Simulation summary

Compound	Case	Functional	Remark	Mg 2p3/2 binding energy (referenced to the vacuum level of the adsorbate-free surface, calibrated to one measured line) [eV]
bare MgO(100) surface	surface Mg atom (bonded to 5 O, and to O of the adsorbate; 0.1 Å above the adsorbate-free surface's top heavy atom; one of 2 alike) beside adsorbed atomic O, adsorbate coverage of 0.71 per nm²	r2SCAN ΔSCF on r2SCAN+rVV10 geometries	its calibration, in a metal, may not carry over	53.97